formula & symmetry & theory & result & measured \\
\hline
SrBe(CN$_2$)$_2$ & I4/mcm & r2SCAN & calculated minimum direct energy gap 3.69 eV & - \\
LiFePO4 & Pnma & r2SCAN+U & theoretical density 3.61 g/cm^3; E$_{hull}$ (compound itself excluded from the hull) -15 meV per atom & density = 3.595 g/cm³ (triphylite, X-ray cell) \\
KAgCdTe2 & I-4m2 & PBEsol & E$_{form}$ -0.5 eV atom⁻¹ & - \\
Hg$_2$HfF$_8$ & I-42m & r2SCAN & cell volume per atom 14 Å³ per atom & - \\
Mg$_4$NiO$_5$ & R-3m & PET-OMat, quasi-harmonic to first order (on a structure that the potential relaxed and DFT didn't) & α$_L$ (directional avg., 300 K, ML potential) 11.4 ×10⁻⁶ K⁻¹; average coefficient of linear thermal expansion between 300 and 1000 K from a machine-learned interatomic potential 13.6 ×10⁻⁶ K⁻¹; average Grüneisen parameter at 300 K from a machine-learning potential 1.58; linear thermal expansion coefficient along the a axis at 300 K from a machine-learning potential 10.4 ×10⁻⁶ K⁻¹; MLIP-predicted axial thermal expansion coefficient α$_b$ at 300 K 10.4 ×10⁻⁶ K⁻¹; thermal expansion coefficient along the c axis at 300 K from a machine-learned potential 13.3 ×10⁻⁶ K⁻¹ & - \\
Cs$_2$AgCrI$_6$ & P-3m1 & r2SCAN+rVV10 & cell volume per atom 39 Å³ per atom & - \\
AgRhP$_2$S$_6$ & P-31c & r2SCAN+rVV10 & theoretical density 3.86 g/cm^3; E$_{hull}$ (compound itself excluded from the hull) 37 meV per atom; cohesive energy E$_c$ 3.81 eV atom⁻¹ & - \\
NH4PBr4 & P21 & r2SCAN+D4 & E$_{form}$ -0.5 eV atom⁻¹ & - \\